* MnNi6In in P4/mmm: SevenNet-0 (machine-learned potential) lowest ω_opt(Γ) (< 0 if imaginary) 84.42 1/cm
* YHfTi2N4 in P2/m: PET-OMat-S (machine-learned potential) lowest ω_opt(Γ) (< 0 if imaginary) 110.3 1/cm